DFT results

- Ta₅W₄Zn, (101)-cut slab, film thickness ~13 Å, {510}-oriented with respect to the parent cubic axes, V in place of the outermost Ta: HISS calculated electronic band gap 0.00 eV
- Zr3TiN4 in I4/mmm: PBEsol formation energy -1.88 eV atom⁻¹
- Pb₄SnTe₅ in Immm, No. 71: PBEsol (remark: without LO-TO splitting) highest Γ-point phonon frequency 115 cm^-1
- MgV₄O₁₀ in P-1, No. 2, v_V⁰ (4-fold site), 30-atom cell, chemical potentials of the pure elements: HSE06 E_f 10.99 eV
- V5GaGe2 in C2/c, neutral Ge-on-V antisite (6-fold site), 32-atom cell: PBEsol density of states N(E) averaged over approximately E_F ± 0.4 eV 0.816 states/eV per atom
- La3YSc2O9 in Cm, F substituting for O (site 3 of 9), 1 in 27: LDA total spin moment m_s of the cell 0.928 Bohr magnetons, maximum local spin moment 0.191 Bohr magnetons
- MoIr₂Co in Amm2, No. 38, Pt_Ir (site 2 of 3), 1 out of 16: PBEsol density of states N(E) averaged over approximately E_F ± 0.4 eV 0.770 states/eV per atom, spin polarization near the Fermi level 2.10 %, total spin moment m_s of the cell 4.189 Bohr magnetons, maximum local spin moment 0.598 Bohr magnetons
- hafnium disilicide in C2/c, No. 15, Sc_Hf, 1 out of 10: PBEsol density of states N(E) averaged over approximately E_F ± 0.4 eV 0.230 states/eV per atom
- Hf4CuZn3 in P4/mmm: PET-OMAD-S (machine-learned potential) incompressibility 120 GPa
- Al2V2O7 in C2/c, neutral V vacancy, 44-atom cell: PBEsol total spin moment m_s of the cell 3 Bohr magnetons, maximum local spin moment 0.615 Bohr magnetons
- ordered MgPbS₁.₅Se₀.₅ in Pm, No. 6, Br_S (site 3 of 3), 1 out of 12: r²SCAN energy of substitution 0.97 eV
- La₂Pd₄ZnAl₃ in C222, No. 21, Ba_La, 1 out of 8: r²SCAN unit cell dimension a 6.134 Å, length of lattice vector b 6.434 Å, unit-cell edge length c 10.07 Å, avg. dopant–NN distance (18 neighbors) 3.449 Å, relative change in volume per atom 0.959 %
- ordered TiTa₀.₂₅Nb₀.₇₅C₂ in C2/m, No. 12, V_Ti⁰ (site 2 of 2), 48-atom cell, chemical potentials of the pure elements: r2SCAN+SOC (remark: doubtful: it includes the strain energy of another functional's geometry) E_f 6.56 eV
- ordered In₀.₅Ga₀.₅P₀.₇₅Sb₀.₂₅ in P1, No. 1, In_P⁰ (next to 1 Ga and 3 In), 32-atom cell, chemical potentials of the pure elements: AM05 (remark: doubtful: it includes the strain energy of another functional's geometry) E_f 2.24 eV
- AgP₂VS₆, atomically thin sheet: r²SCAN (remark: not the ground state) ionization energy 6.10 eV
- Nb₈Ni(1 0 0) surface in I4/mmm, No. 139, d_slab = 9.6 Å: r²SCAN mean NN distance 2.640 Å, slab thickness between the outermost nuclei 7.796 Å, smallest interatomic separation 2.358 Å